Simulation summary

Task: estimate the transition-state theory on ωB97M-V//r2SCAN+rVV10 result for the reaction O-H* + MoO2Cl2 → O-MoO2Cl* + HCl at a full inhibitor layer of 1,2,4-triazole (bound by triazole + OH* → C2H2N3* + H2O; 3.4 per nm²), less one molecule per cell, on amorphous SiO2 with 4.1×10¹⁴ OH/cm² (1.45 nm² cell, gas at 10 Pa) (remark: not checked against measurements; one patch of a glass that a learned potential made; the slab has a lower form; with estimated vibrations).
Answer: Arrhenius activation energy of the reaction from the adsorbed state at 400 °C 1.02 eV, common logarithm of the forward reaction rate coefficient (per second, from the adsorbed state) at 400 °C 5.6 and log10 of the reactive sticking probability at 400 °C -3.5

Q: What does r2SCAN give for (111) cleavage through a layer of substitutional Be on Si sites in Si (silicon) (Fd-3m, cubic) (1.95 Be per nm² or 1 per 4 primitive cells of the plane, neutral cell, cut between atomic planes 2.36 Å apart, with Be on the relaxed surface after cleaving) (remark: may depend on the slab's thickness; may be a surface state)?
A: The E_vac − E_HOMO for the surface with Be is 5.00 eV.

Task: estimate the PBEsol result for Si at the Σ17 (410)[001] symmetric tilt grain boundary in fcc Cu (one solute atom per 0.79 nm²) (remark: only its sign in r2SCAN was checked against measurements).
Answer: effect of solute on work of separation, per solute atom, Rice-Wang (positive = cohesion-enhancing, negative = embrittling), ground-state solute site on either fracture surface -0.05 eV

Q: What does rev-vdW-DF2//r2SCAN+rVV10 give for the reaction Ta(NtBu)(NMe2)3 → TaC10H27N4* (in which the surface's N-Si bond parts; Ta(NtBu)(NMe2)3 = (tert-butylimido)tris(dimethylamido)tantalum) on amorphous Si3N4 film surface with NH2 and NH site densities of 4.3 and 4.3 nm⁻², respectively (1.16 nm² cell) (remark: r2SCAN+rVV10 missed its lab check on barriers; crowded by its periodic images; its edge-sharing tetrahedra may be unusually reactive; one patch of a glass that a learned potential made; the slab has a lower form)?
A: The energy barrier with respect to the adsorbed state is 1.25 eV.

Task: estimate the r2SCAN result for tetragonal (P42/nmc) ZrO2 with Tm on 12.5% of the cation sites and compensating vacancies on 3.12% of the O sites (stress-free, one quasi-random Zr28Tm4O62 cell) (remark: not checked against measurements).
Answer: average high-frequency dielectric constant ε∞ 4.93

Task: estimate the r2SCAN+rVV10 result for the reaction MoO2Cl2 → MoO2Cl* + Cl* (dissociative adsorption) on TiO2 (anatase, clean (101) surface) (1.16 nm² cell) (remark: not checked against measurements).
Answer: binding energy before reaction (negative if bound) -1.43 eV and reaction energy relative to the separated reactants -1.78 eV

Q: What does PBEsol give for a freestanding NW (wire axis ∥ [110], D = 0.74 nm) of Pt (platinum) (Fm-3m, cubic) (8 atoms per repeat, 300 K, current along the wire) (remark: not checked against measurements; functionals differ widely on its moments; another spin state competes)?
A: The ballistic conductance at -0.2 eV relative to the Fermi level is 9.68 G₀, the ballistic conductance at -0.1 eV relative to the Fermi level is 9.44 G₀, the ballistic conductance at +0.1 eV relative to the Fermi level is 7.19 G₀ and the ballistic conductance at +0.2 eV relative to the Fermi level is 7.51 G₀.

Q: What does LAK on r2SCAN geometries give for an O atom (of a hydroxyl; neighbours Zn at 2.10 Å (which has 4 O), In at 2.17 Å (5 O), In at 2.27 Å (5 O); H at 1.012 Å; 1.01 Å from the defect) at an O vacancy holding two H (charge +2; as one H on metal and a hydroxyl; the missing O was bonded to 3 In and 1 Zn; nearest metals Zn at 1.9 Å, In at 2.1 Å, In at 2.2 Å, In at 2.4 Å and In at 3.6 Å) in amorphous 4:1:1 indium-gallium-zinc oxide (remark: such values missed their lab check; a learned potential made the glass)?
A: The ¹⁷O quadrupolar coupling constant C_Q is -3.67 MHz and the ηQ is 0.58.

Task: estimate the r2SCAN result for a Ga atom (bonded to 4 O; 3.32 Å from the defect) at an O vacancy (charge 0; the missing O was bonded to 1 In and 3 Zn; nearest metals Zn at 1.6 Å, Zn at 1.8 Å, In at 1.9 Å, Zn at 2.5 Å and Ga at 3.3 Å) in InGaZnO4 in the amorphous phase (remark: such values missed their lab check; a learned potential made the glass).
Answer: C_Q(⁷¹Ga) 9.6 MHz and ηQ 0.86

Q: What does B2GP-PLYP-D3(BJ)//ωB97X-D3(BJ) give for gaseous Ni(NMe2)2 (name: bis(dimethylamido)nickel) (remark: not checked against measurements; a ground state's spin is unsure)?
A: The vertical ionization potential is 6.29 eV, the AIE is 6.21 eV, the EA_v is 1.75 eV and the adiabatic electron affinity is 1.88 eV.

Q: What does PBEsol on rescaled r2SCAN geometries give for a freestanding NW (wire axis ∥ [100], D = 0.49 nm) of TaP (tantalum phosphide) (I4_1md, tetragonal) (4 atoms per repeat, as Ta2P2)?
A: The broadened density of states at the Fermi level (EF in the band gap) is 0.590 states/(eV atom).

Q: What does r2SCAN-D4//ωB97X-D3(BJ) give for the vapor-phase elimination of atomic S from CrS3 to give CrS2 (remark: not checked against measurements)?
A: The bond strength (BDE, 0 K) is 3.50 eV.

Q: What does transition-state theory on HSE06-D3(BJ)//r2SCAN+rVV10 give for MoO2Cl2 adsorbed on a full inhibitor layer of aniline (bound by aniline + OH* → C6H6N* + H2O; 2.3 per nm²) on hydroxylated ZrO2(-111) in the monoclinic phase, with 4.5 bridging OH/nm² (1.33 nm² cell, gas at 10 Pa) (remark: not checked against measurements; with estimated vibrations)?
A: The base-10 logarithm of the equilibrium fractional coverage of the intact adsorbate at 400 °C, without reactions is 0.0.

Task: estimate the ωB97M-V//ωB97X-D3(BJ) result for O⁺ fragment ion production via e⁻ + RuOCl → RuCl + O⁺ + 2e⁻ in the gas phase (remark: not checked against measurements; a ground state's spin is unsure).
Answer: thermochemical reaction threshold ΔE(0 K) 18.16 eV

Q: What does r2SCAN+rVV10//rev-vdW-DF2 give for SiHOC(CH3)(CHC(CH3)(O))* → acac* + SiH* on Rh(111) (acac: acetylacetonate) (remark: the same calculation in rev-vdW-DF2 missed its lab check; the saddle has no imaginary mode on a rigid slab; the slab's lower magnetic state isn't used)?
A: The activation energy from the adsorbed reactant is 0.75 eV.

Task: estimate the PBEsol ΔSCF on r2SCAN+rVV10 geometries result for a surface Al atom (bonded to 6 Ni and 3 Al, and to Cl and P of the adsorbate; level with the adsorbate-free surface's top heavy atom) beside reacted PCl3 (split into P (on Al and Ni) and 3 × Cl (on Al and Ni)) on bare (110) face of NiAl (coverage 1.08 per nm²) (remark: its lab check passed, but had no case like this; its calibration, in a metal, may not carry over; other products may be lower).
Answer: binding energy of the Al 2p3/2 photoemission line (zero at the Fermi level, calibrated using one measured line) 73.13 eV

Q: What does B3LYP-D4/C-PCM give for Si–Ge bond cleavage in SiHF2-GeH3 (a cluster model of SiGe) by OH⁻ in aqueous solution (3 further explicit waters, etchant at 1 mol/L, associative path) (remark: this method missed its lab check; rough, as its top isn't a saddle; ωB97M-V's barriers for Ge and SiGe are far above those from measured etch rates)?
A: The free-energy increase ΔG at 25 °C between the two states identified by ωB97M-V as setting the barrier is 39.0 kJ mol⁻¹.

Task: estimate the r2SCAN + a Boltzmann size-effect model result for ZrAu3 (Pmmn) ((010) top surface, current in that plane and perpendicular to [100], single crystal with fully diffuse surfaces, with the a axis shorter than b) (remark: not checked against measurements; its bulk resistivity comes from a calculation that missed its lab check).
Answer: resistivity of a 5 nm wide square wire at 295 K 78.3 micro-ohm cm, resistivity of a 10 nm wide square wire at 295 K 60.1 micro-ohm cm and resistivity of a 20 nm wide square wire at 295 K 50.9 micro-ohm cm

Task: estimate the ωB97X-D3(BJ) result for gaseous BeO⁻ (doublet, anion of: beryllium monoxide).
Answer: zero point energy (ZPE) 0.087 eV and harmonic vibrational frequency 1409 1/cm

Task: estimate the r2SCAN+rVV10 result for monoclinic (P21/c) HfO2 with Al on 12.5% of the cation sites and compensating vacancies on 3.12% of the O sites, with the dopants clustered on neighbouring sites (stress-free, Hf28Al4O62 cell).
Answer: Bader charge of Al (average) 2.59 e, Bader charge of Hf (average) 2.72 e and Bader charge of O (average) -1.39 e

Task: estimate the rev-vdW-DF2 result for Al in place of one Ti atom 0.4 Å below the Si/Ti-terminated TiSi(210) surface (axes b < c < a).
Answer: height of Al relative to the top atomic plane of the clean surface -0.48 Å, Al displacement from the ideal lattice site 0.10 Å, Al–Si NN distance 2.50 Å, Al–Ti NN distance 2.96 Å, Bader charge on Al 1.48 e and maximum host-atom displacement Δr_max 0.09 Å

Q: What does optB88-vdW//rev-vdW-DF2 give for Si2H6 adsorbed on Si-terminated CoSi2(111) (remark: the same calculation in rev-vdW-DF2 missed its lab check on binding energies; an adsorbed state has a lower form, perhaps behind a barrier)?
A: The adsorption Gibbs free energy ΔG_ads(T, p) at T = 200 °C and p = 10 Pa, harmonic approximation is 0.66 eV, the adsorption Gibbs free energy ΔG_ads(T, p) at T = 300 °C and p = 10 Pa, harmonic approximation is 0.87 eV and the adsorption Gibbs free energy ΔG_ads(T, p) at T = 400 °C and p = 10 Pa, harmonic approximation is 1.08 eV.

Task: estimate the HSE06 on r2SCAN geometries result for an In atom (bonded to 4 O at 2.01 to 2.15 Å) in amorphous 10:1:1 indium-gallium-zinc oxide (defect-free, quenched sample 3) (remark: such values missed their lab check, which had only other elements; a learned potential made the glass; the sign means little, as η is near 1).
Answer: C_Q(¹¹⁵In) -309 MHz

Q: What does LC-ωPBE give for a Si dangling bond (backed by two Si and one O) near the interface of HfO2 on Si(001) (0.4 Å into the Si from interface 1, the upper (001) face of Si against HfO2, total charge 0, reaction: Si• + H2O → Si-OH + H) (remark: one path at one site in one model; the released atom ends up bonded, not free; an end point may not be fully relaxed; more than one step, with one saddle converged; not checked against measurements)?
A: The energy of the transition state with respect to the neutral dangling bond plus free H2O is 0.49 eV.